Calculated properties

formula, space group, theory, bulk modulus [GPa]
La2 Mg4 Pd1 Pt1, "Amm2, no. 38", DFT (r2SCAN), 60
Cu1 Ga1 Sn1, "R-3m, no. 166", PET-OMAD-S (machine-learned potential), 71
La2Zn2AsSbO2, P4mm, SevenNet-0 (machine-learned potential), 59
Fe1 K1 O3, "R-3m, no. 166", PET-OMat-S (machine-learned potential), 43
Hg2 In3 Li3 Se8, "P-4, no. 81", hybrid DFT (HSE06), 37
ordered Cd0.75Hg0.25S, "Amm2, no. 38", PET-OMat-S (machine-learned potential), 52
Ag2 Al7 Ni6 Rh1, "I-42m, no. 121", MACE-MPA-0 (machine-learned potential), 142
Ag4 Ca2 Ge3 Sn1, "Amm2, no. 38", PET-OMat-S (machine-learned potential), 59